First-principles data

Compound	Space group	Case	Theory	Remark	Result
Cd1 Cu2 Ge1 S2 Se2	Fmm2, No. 42	electron carriers	r2SCAN with spin–orbit coupling	The undoped crystal's own electrons and holes change the coefficient by 10 μV/K or more up to 10¹⁸ per cm³ at 600 K and up to 10¹⁹ at 900 K, and the second set's often at heavier doping and lower temperature too. Those values hang on the gap, and on giving electrons and holes the same relaxation time. r2SCAN usually makes a gap too narrow. HSE06 gives these bands a gap of 1.19 eV	Seebeck coefficient at 900 K (doping 1e+18 per cm³) -202 μV/K; Seebeck coefficient at 900 K (doping 1e+19 per cm³) -199 μV/K; Seebeck coefficient at 900 K (doping 1e+20 per cm³) -117 μV/K
pyrite-type OsS2	Pa-3, No. 205	electron carriers	HSE06 with spin–orbit coupling	-	Seebeck coefficient at 900 K (doping 1e+18 per cm³) -310 μV/K; Seebeck coefficient at 900 K (doping 1e+19 per cm³) -263 μV/K; Seebeck coefficient at 900 K (doping 1e+20 per cm³) -108 μV/K
Cl5 K1 Sn2	I4/mcm, No. 140	electron carriers	HSE06 with spin–orbit coupling	-	Seebeck coefficient at 900 K (doping 1e+18 per cm³) -691 μV/K; Seebeck coefficient at 900 K (doping 1e+19 per cm³) -493 μV/K; Seebeck coefficient at 900 K (doping 1e+20 per cm³) -301 μV/K; Seebeck coefficient at 900 K (doping 1e+21 per cm³) -143 μV/K
hexagonal ZnTiO3	-	electron carriers	r2SCAN with spin–orbit coupling	-	Seebeck coefficient at 900 K (doping 1e+18 per cm³) -877 μV/K; Seebeck coefficient at 900 K (doping 1e+19 per cm³) -679 μV/K; Seebeck coefficient at 900 K (doping 1e+20 per cm³) -480 μV/K; Seebeck coefficient at 900 K (doping 1e+21 per cm³) -281 μV/K
Ge1 O8 Sr6	Fm-3m, No. 225	hole transport	HSE06 with spin–orbit coupling	-	Seebeck coefficient at 900 K (doping 1e+18 per cm³) 808 μV/K; Seebeck coefficient at 900 K (doping 1e+19 per cm³) 610 μV/K; Seebeck coefficient at 900 K (doping 1e+20 per cm³) 412 μV/K; Seebeck coefficient at 900 K (doping 1e+21 per cm³) 214 μV/K
Ca4 S1 Sb2	I-42d, No. 122	electron carriers	r2SCAN with spin–orbit coupling	The undoped crystal's own electrons and holes change the coefficient by 10 μV/K or more up to 10¹⁸ per cm³ at 900 K, and the second set's often at heavier doping and lower temperature too. Those values hang on the gap, and on giving electrons and holes the same relaxation time. r2SCAN usually makes a gap too narrow. HSE06 gives these bands a gap of 1.60 eV	Seebeck coefficient at 900 K (doping 1e+18 per cm³) -777 μV/K; Seebeck coefficient at 900 K (doping 1e+19 per cm³) -588 μV/K; Seebeck coefficient at 900 K (doping 1e+20 per cm³) -392 μV/K; Seebeck coefficient at 900 K (doping 1e+21 per cm³) -202 μV/K
half-Heusler LiZnN	-	hole transport	r2SCAN with spin–orbit coupling	The undoped crystal's own electrons and holes change the coefficient by 10 μV/K or more up to 10¹⁸ per cm³ at 900 K, and the second set's often at heavier doping and lower temperature too. Those values hang on the gap, and on giving electrons and holes the same relaxation time. r2SCAN usually makes a gap too narrow. HSE06 gives these bands a gap of 1.90 eV	Seebeck coefficient at 900 K (doping 1e+18 per cm³) 710 μV/K; Seebeck coefficient at 900 K (doping 1e+19 per cm³) 560 μV/K; Seebeck coefficient at 900 K (doping 1e+20 per cm³) 363 μV/K; Seebeck coefficient at 900 K (doping 1e+21 per cm³) 176 μV/K
Mo3 Rb1 Se3	P6_3/m, No. 176	hole transport	r2SCAN with spin–orbit coupling	The undoped crystal's own electrons and holes change the coefficient by 10 μV/K or more up to 10²⁰ per cm³ at 300 K, up to 10²⁰ at 600 K and up to 10²⁰ at 900 K, and the second set's often at heavier doping and lower temperature too. Those values, of which some even have their sign reversed, hang on the gap, and on giving electrons and holes the same relaxation time. r2SCAN can close a real gap. HSE06 gives these bands no gap	Seebeck coefficient at 900 K (doping 1e+18 per cm³) -7 μV/K; Seebeck coefficient at 900 K (doping 1e+19 per cm³) -7 μV/K; Seebeck coefficient at 900 K (doping 1e+20 per cm³) -9 μV/K
ZnBeTe2	Pmn21	electrons	HSE06 with spin–orbit coupling	-	Seebeck coefficient at 900 K (doping 1e+18 per cm³) -648 μV/K; Seebeck coefficient at 900 K (doping 1e+19 per cm³) -452 μV/K; Seebeck coefficient at 900 K (doping 1e+20 per cm³) -267 μV/K; Seebeck coefficient at 900 K (doping 1e+21 per cm³) -129 μV/K
C9H9Br2CuN2	C2/m, No. 12	electron carriers	HSE06 with spin–orbit coupling	The electrons are so heavy that they may hop rather than move in bands, which the calculation assumes	Seebeck coefficient at 900 K (doping 1e+18 per cm³) -606 μV/K; Seebeck coefficient at 900 K (doping 1e+19 per cm³) -572 μV/K; Seebeck coefficient at 900 K (doping 1e+20 per cm³) -377 μV/K; Seebeck coefficient at 900 K (doping 1e+21 per cm³) -172 μV/K
Bi2P4O13	C2/c	holes	r2SCAN with spin–orbit coupling	-	Seebeck coefficient at 900 K (doping 1e+18 per cm³) 789 μV/K; Seebeck coefficient at 900 K (doping 1e+19 per cm³) 591 μV/K; Seebeck coefficient at 900 K (doping 1e+20 per cm³) 393 μV/K; Seebeck coefficient at 900 K (doping 1e+21 per cm³) 196 μV/K
Ba1 Ca2 Sb2	P-3m1, No. 164	electron carriers	HSE06 with spin–orbit coupling	-	Seebeck coefficient at 900 K (doping 1e+18 per cm³) -663 μV/K; Seebeck coefficient at 900 K (doping 1e+19 per cm³) -465 μV/K; Seebeck coefficient at 900 K (doping 1e+20 per cm³) -270 μV/K; Seebeck coefficient at 900 K (doping 1e+21 per cm³) -98 μV/K
Be1 Hg4 Se5	I-4, No. 82	hole transport	r2SCAN with spin–orbit coupling	The undoped crystal's own electrons and holes change the coefficient by 10 μV/K or more up to 10¹⁹ per cm³ at 300 K, up to 10¹⁹ at 600 K and up to 10²⁰ at 900 K, and the second set's often at heavier doping and lower temperature too. Those values, of which some even have their sign reversed, hang on the gap, and on giving electrons and holes the same relaxation time. r2SCAN usually makes a gap too narrow. HSE06 gives these bands a gap of 0.50 eV	Seebeck coefficient at 900 K (doping 1e+18 per cm³) -76 μV/K; Seebeck coefficient at 900 K (doping 1e+19 per cm³) 3 μV/K; Seebeck coefficient at 900 K (doping 1e+20 per cm³) 248 μV/K; Seebeck coefficient at 900 K (doping 1e+21 per cm³) 126 μV/K
B1 P1 S4	I222, No. 23	hole transport	r2SCAN with spin–orbit coupling	-	Seebeck coefficient at 900 K (doping 1e+18 per cm³) 759 μV/K; Seebeck coefficient at 900 K (doping 1e+19 per cm³) 560 μV/K; Seebeck coefficient at 900 K (doping 1e+20 per cm³) 362 μV/K; Seebeck coefficient at 900 K (doping 1e+21 per cm³) 167 μV/K
Ca7 N9 Nb1 Si2	P2_1/m, No. 11	hole transport	r2SCAN with spin–orbit coupling	-	Seebeck coefficient at 900 K (doping 1e+18 per cm³) 741 μV/K; Seebeck coefficient at 900 K (doping 1e+19 per cm³) 543 μV/K; Seebeck coefficient at 900 K (doping 1e+20 per cm³) 346 μV/K; Seebeck coefficient at 900 K (doping 1e+21 per cm³) 155 μV/K
β-LaSc3(BO3)4	-	hole transport	r2SCAN with spin–orbit coupling	-	Seebeck coefficient at 900 K (doping 1e+18 per cm³) 722 μV/K; Seebeck coefficient at 900 K (doping 1e+19 per cm³) 524 μV/K; Seebeck coefficient at 900 K (doping 1e+20 per cm³) 327 μV/K; Seebeck coefficient at 900 K (doping 1e+21 per cm³) 143 μV/K